Simulation summary

VMnB2 [Amm2], (010) surface, 6.0 Å film by DFT (PBEsol) → total magnetic moment per atom 0.19 μ_B/atom
CsVBr3 [P6_3/mmc], (11-20) surface, d_slab = 7.5 Å by SCAN (remark: not the ground state) → total magnetic moment per atom 0.60 μ_B/atom
CrAu4 [I4/m], (110) surface, d_slab = 4.6 Å by DFT (PBE) → total magnetic moment per atom 0.81 μ_B/atom
BaMoS3 [P63/mmc], (10-10) surface, 5.8 Å film by DFT (PBEsol) → total magnetic moment per atom 0.26 μ_B/atom
CuRu3 [Pm-3m] by DFT (PBE) → total magnetic moment per atom 0.38 μ_B/atom
CaCo2As2, (101) film, about 11 Å thick (on the ordered crystal's own axes) by DFT (r2SCAN) → total magnetic moment per atom 0.27 μ_B/atom
MgMnZn2Cl8, nanosheet by DFT (PBE) → total magnetic moment per atom 0.42 μ_B/atom
α-Sr2VO4 [I4/mmm], (001) surface, d_slab = 6.4 Å by revPBE → total magnetic moment per atom 0.12 μ_B/atom